{"compound": "ordered Ge0.5Si0.5O2 (100)", "space_group": "Pmn21", "system": "8.4 Å film", "method": "GGA-PBE", "electron affinity [eV]": 5.67}
{"compound": "InS", "space_group": "R3m", "system": "sheet, 1 layer", "method": "HSE06@PBE", "electron affinity [eV]": 4.29}
{"compound": "Ti2N2O (010)", "space_group": "Cc", "system": "10.3 Å film", "method": "GGA-PBE", "electron affinity [eV]": 4.64}
{"compound": "SnBiSbTe4", "space_group": "R3m", "system": "two-dimensional (2D) nanosheet, 1 layer", "method": "PBE+rVV10L", "remark": "doubtful", "electron affinity [eV]": 4.32}